First-principles data

When CO2 adsorbed on Ru/Si-terminated CsCl-type RuSi(110) precovered with 12.3 O per nm² (0.97 nm² cell) is calculated with rev-vdW-DF2 (remark: the surface itself rearranges; the layer has a lower arrangement that the search missed; the search may have missed a lower arrangement of the layer; may include a further rebuilding of the surface), the adsorbate O–C bond length is 1.17 Å.